First-principles data

Within r²SCAN+rVV10 with HSE06 band edges, the hexagonal BeO (10-10)/cubic LiBr (100) interface is found to have a valence offset (film less substrate) of -1.98 eV and a conduction offset (film less substrate) of 1.48 eV.
Within r²SCAN+rVV10 with HSE06 band edges, the orthorhombic La3TaO7 (110)/cubic CaF2 (111) interface is found to have a valence offset (film less substrate) of 3.97 eV and a conduction offset (film less substrate) of -0.594 eV.
Within r²SCAN+rVV10 with HSE06 band edges, Fm-3m MgO(100) on C2/m Ga2O3(100) is found to have a valence offset (film less substrate) of 0.508 eV and a conduction offset (film less substrate) of 3.03 eV.
the trigonal CaI2 (0001)/rhombohedral InGaZnO4 (11-20) interface was studied in r²SCAN+rVV10 with HSE06 band edges, where its valence offset (film less substrate) equals -0.172 eV and its conduction offset (film less substrate) equals 1.12 eV.
the hexagonal AlN (10-10)/tetragonal CsAgO (100) interface, fit 2 was studied in r²SCAN+rVV10 with HSE06 band edges, where its valence offset (film less substrate) equals -1.36 eV and its conduction offset (film less substrate) equals 1.55 eV.
the orthorhombic SrHfO3 (001)/antiferroelectric PbZrO3 (100) interface, fit 3 was studied in r²SCAN+rVV10 with HSE06 band edges, where its valence offset (film less substrate) equals -1.44 eV and its conduction offset (film less substrate) equals 0.770 eV.
Within r²SCAN+rVV10 with HSE06 band edges, the SiO2 (100) (I-42d)/chalcopyrite AgAlTe2 (110) interface is found to have a valence offset (film less substrate) of -3.59 eV and a conduction offset (film less substrate) of 2.28 eV.
Within r²SCAN+rVV10 with HSE06 band edges, the orthorhombic SrZnO2 (100)/hexagonal Al4SiC4 (10-10) interface is found to have a valence offset (film less substrate) of -0.512 eV and a conduction offset (film less substrate) of 1.41 eV.
the zircon-type ZrSiO4 (110)/cubic SrZrO3 (100) interface was studied in r²SCAN+rVV10 with HSE06 band edges, where its valence offset (film less substrate) equals -1.24 eV and its conduction offset (film less substrate) equals 0.399 eV.
P42/mnm SnO2(110) on C2/c Y2SiO5(10-1) was studied in r²SCAN+rVV10 with HSE06 band edges, where its valence offset (film less substrate) equals 0.206 eV and its conduction offset (film less substrate) equals -3.50 eV.
Within r²SCAN+rVV10 with HSE06 band edges, P4/nmm NdOCl(001) on I4mm Pb2ZrTiO6(110) [perovskite (100)] (remark: 4f levels left out) is found to have a valence offset (film less substrate) of -2.74 eV.
Within r²SCAN+rVV10 with HSE06 band edges, the cubic MnSe (100)/cubic MnS (100) interface is found to have a valence offset (film less substrate) of 0.709 eV and a conduction offset (film less substrate) of 0.0864 eV.
Within r²SCAN+rVV10 with HSE06 band edges, Immm Sr2PdO3(001) on P4mm BaTiO3(210) is found to have a valence offset (film less substrate) of 0.778 eV and a conduction offset (film less substrate) of -0.477 eV.
Within r²SCAN+rVV10 with HSE06 band edges, P-3m1 MgCl2(0001) on F-43m InSb(110) is found to have a valence offset (film less substrate) of -4.43 eV and a conduction offset (film less substrate) of 2.48 eV.
F-43m AlAs(100) on Pnnm FeP2(101) was studied in r²SCAN+rVV10 with HSE06 band edges, where its valence offset (film less substrate) equals -0.0791 eV and its conduction offset (film less substrate) equals 0.286 eV.
the tetragonal BaTiO3 (110)/orthorhombic perovskite KNbO3 (010) interface, fit 2 was studied in r²SCAN+rVV10 with HSE06 band edges, where its valence offset (film less substrate) equals 0.392 eV and its conduction offset (film less substrate) equals 0.386 eV.
Within r²SCAN+rVV10 with HSE06 band edges, Fm-3m NaCl(100) on P4/n SrBr2(001) is found to have a valence offset (film less substrate) of -1.33 eV and a conduction offset (film less substrate) of -0.156 eV.
Within r²SCAN+rVV10 with HSE06 band edges, the orthorhombic CaTiO3 (001)/orthorhombic LaRhO3 (100) interface is found to have a valence offset (film less substrate) of -1.56 eV and a conduction offset (film less substrate) of 0.222 eV.
the TiO2 (110) (P4_2/mnm)/hexagonal GaS (0001) interface, fit 2 was studied in r²SCAN+rVV10 with HSE06 band edges, where its valence offset (film less substrate) equals -2.12 eV and its conduction offset (film less substrate) equals -1.02 eV.
the cubic CaF2 (111)/rhombohedral NaBiO3 (0001) interface was studied in r²SCAN+rVV10 with HSE06 band edges, where its valence offset (film less substrate) equals -2.44 eV and its conduction offset (film less substrate) equals 4.42 eV.
Within r²SCAN+rVV10 with HSE06 band edges, the hexagonal BeO (11-20)/orthorhombic MgB4 (101) interface, fit 2 is found to have a valence offset (film less substrate) of -5.61 eV and a conduction offset (film less substrate) of 3.31 eV.
the cubic NaCl (100)/rhombohedral TlErS2 (0001) interface was studied in r²SCAN+rVV10 with HSE06 band edges (remark: 4f levels left out), where its valence offset (film less substrate) equals -3.57 eV and its conduction offset (film less substrate) equals 1.30 eV.
Within r²SCAN+rVV10 with HSE06 band edges, the tetragonal InGaAs2 (100) [zincblende (110)]/tetragonal CdGeAs2 (110) interface is found to have a valence offset (film less substrate) of 0.0360 eV and a conduction offset (film less substrate) of 0.141 eV.
Within r²SCAN+rVV10 with HSE06 band edges, the cubic NaCl (100)/cubic CaS (100) interface, fit 2 is found to have a valence offset (film less substrate) of -2.36 eV and a conduction offset (film less substrate) of 0.928 eV.